r2SCAN meta-GGA gives ZrTiS3 (space group C2/m, #12) a magnetic moment of 0.00 μ_B/atom. r2SCAN meta-GGA predicts that Ni3H2Se (space group P4/nmm, #129) (remark: the magnetic order is undecided) has a magnetic moment of 0.07 μ_B/atom. r2SCAN+rVV10 predicts that Ba2Y3Te4F2 (space group P-3m1, #164) has a magnetic moment of 0.00 μ_B/atom. r2SCAN+U predicts that CrHfAsO6 (space group P-31c) has a magnetic moment of 0.00 μ_B/atom. r2SCAN meta-GGA gives Sn4O7 (space group P42/m, #84) a magnetic moment of 0.00 μ_B/atom. r2SCAN meta-GGA predicts that CsRbLa2Si2O8 (space group P21, #4) has a magnetic moment of 0.00 μ_B/atom. r2SCAN+rVV10 predicts that Ca2AlGeO6 (space group Fm-3m, #225) has a magnetic moment of 0.00 μ_B/atom. r2SCAN+U gives Ni3MnO4 (space group Cmmm, #65) a magnetic moment of 0.00 μ_B/atom.